Simulation summary

crystal & space group & case & method & remark & result \\
\hline
Ti$_2$TaB$_6$ & P6/mmm & phosphorus atom occupying a boron lattice site (PB), 1-in-18 replacement & BEEF-vdW & doubtful: it includes the strain energy of another functional's geometry & substitution energy E$_{sub}$ 3.30 eV \\
Ti$_3$Mo$_{13}$ & Amm2 & - & r2SCAN+rVV10 & - & density of states within about 0.4 eV of the Fermi energy 0.600 states/eV per atom \\
ZrTa$_2$NbN$_4$ & P4mm & - & hybrid DFT (HSE06) & - & density of states within about 0.2 eV of the Fermi energy 0.345 states/eV per atom \\
BaCuPS$_4$ & I$\bar{4}$ & (100) surface plane, slab thickness = 13.5 Å & AM05 & doubtful: it includes the strain energy of another functional's geometry & γ$_{surf}$ 0.11 J/m^2 \\
M-YTaO4 & C2/c & Br substituting for O (3-fold site), 1 in 16 & DFT (r2SCAN) & - & cell spin magnetic moment 1 Bohr magnetons \\
FeCoPtNi & I$\bar{4}$m2 & (100) surface plane, slab thickness = 3.7 Å & hybrid DFT (HSE06) & - & maximum local spin moment 3.504 Bohr magnetons \\
Hf$_5$Ru$_4$Ni & P4/mmm & - & DFT (LDA) & doubtful: it includes the strain energy of another functional's geometry & ΔE$_f$ -0.67 eV per atom \\
Ti$_2$PBi & P6$_3$/mmc & (11$\bar{2}$0) surface plane, slab thickness = 9.1 Å & vdW-DF2 & - & calculated energy band gap 0.00 eV \\
Ru2Al3 & I4/mmm & Li substituting for Ru, 1 in 18 & DFT (r2SCAN) & - & density of states within about 0.4 eV of the Fermi energy 0.271 states/eV per atom \\
Pd2In & C2/m & (110) surface, 3.7 Å film & hybrid DFT (HSE06) & - & workfunction 4.27 eV \\
UPb$_2$ & Cmmm & (100) surface plane, slab thickness = 6.7 Å & DFT (PBEsol) & doubtful: the result may have an error that comes from the set-up or the analysis & maximum local spin moment 1.468 Bohr magnetons \\
HfNbAg & P4/nmm & (100) surface plane, slab thickness = 6.8 Å & hybrid DFT (HSE06) & - & calculated energy band gap 0.00 eV \\
La2PtCuGe4 & Amm2 & - & N12 & doubtful: it includes the strain energy of another functional's geometry & ΔE$_f$ -0.83 eV per atom \\
Zr$_3$IrN & Cmcm & niobium atom occupying a zirconium lattice site (NbZr) (15-fold site), 1-in-18 replacement & SG4 & - & density of states within about 0.4 eV of the Fermi energy 0.598 states/eV per atom \\
Pd$_6$AuAg & P4/mmm & - & mBEEF & - & density of states within about 0.4 eV of the Fermi energy 1.066 states/eV per atom \\
NbWMo2Te8 & P-6m2 & Se substituting for Te (site 1 of 4), 1 in 32 & hybrid DFT (HSE06) & doubtful: the cells may differ in a second way, such as a distortion that only some of them made, so their differences needn't come from the stated change & density of states within about 0.4 eV of the Fermi energy 0.245 states/eV per atom \\
M-type GdTaO4 & C2/c & (110) surface, 14.4 Å film & DFT (PBEsol) & - & magnetization M 1.17 Bohr magnetons per atom \\
Ti$_3$ZnN & P6$_3$/mmc & neutral titanium-site vacancy (VTi), 30 atoms per supercell & DFT (r2SCAN) & - & mean outward displacement of first-shell atoms from the defect site 0.057 Å; maximum host-atom displacement Δr$_{max}$ 0.088 Å \\
SrAu$_6$Si & R$\bar{3}$m & (11$\bar{2}$0) surface plane, slab thickness = 10.1 Å & PET-MAD-S 1.6 (machine-learned potential) & - & γ$_{surf}$ 0.88 J/m^2 \\
YFeCrSi$_2$ & I$\bar{4}$m2 & - & PET-OMat-S (machine-learned potential) & - & K$_0$ 121 GPa \\
alpha-CdP$_2$ & - & tungsten atom occupying a cadmium lattice site (WCd), 1-in-8 replacement & TM & doubtful: it includes the strain energy of another functional's geometry & substitution energy E$_{sub}$ 2.78 eV \\
CaMnGe$_2$O$_7$ & C2 & neutral argon interstitial defect (Ar$_{\mathrm{i}}$), 33 atoms per supercell & DFT (PBEsol) & - & cell spin magnetic moment 9 Bohr magnetons; maximum local spin moment 2.509 Bohr magnetons \\
Ta$_2$NiSi$_2$ & C2/m & - & MACE-MPA-0 (machine-learned potential) & - & Hill shear modulus 112.9 GPa; E$_{VRH}$ 292.2 GPa; ν (Hill average) 0.294; polycrystalline longitudinal sound velocity 5.850 km/s; isotropic aggregate V$_S$ 3.159 km/s; Debye temperature (elastic) 435.6 K \\
Al$_4$N$_3$P & P3m1 & (11$\bar{2}$0) surface plane, slab thickness = 4.9 Å & optB88-vdW & doubtful: it includes the strain energy of another functional's geometry & γ$_{surf}$ 1.39 J/m^2 \\
Mg5Hf3 & P4/mmm & (110) surface, 8.8 Å film & hybrid DFT (HSE06) & - & density of states within about 0.2 eV of the Fermi energy 0.529 states/eV per atom \\
Ta$_6$Nb & R$\bar{3}$ & (10$\bar{1}$0) surface plane, slab thickness = 10.6 Å & DFT (r2SCAN) & - & γ$_{surf}$ 2.66 J/m^2 \\
Sn4Ge5Si7 & Cm & C substituting for Si (site 1 of 7), 1 in 14 & DFT (PBEsol) & - & substitution energy E$_{sub}$ 2.09 eV \\
BaRh$_2$In$_5$ & Immm & (010) surface plane, slab thickness = 19.5 Å & PET-OMAD-S (machine-learned potential) & - & γ$_{surf}$ 0.90 J/m^2 \\
InBr$_2$ & Pnna & (001) surface plane, slab thickness = 15.5 Å & MS1 & doubtful: it includes the strain energy of another functional's geometry & γ$_{surf}$ 0.03 J/m^2 \\
Sr$_5$Cu$_3$ & Fmmm & neutral copper-site vacancy (VCu) (9-fold site), supercell of 32 atoms, under copper-rich conditions & DFT (r2SCAN) & - & ΔE$_f$ 0.54 eV \\
V5Al2 & C2/m & (001) surface, 6.6 Å film & DFT (PBEsol) & - & calculated energy band gap 0.00 eV \\
Pd7Al & Fm-3m & - & BLYP & - & density of states within about 0.4 eV of the Fermi energy 1.145 states/eV per atom \\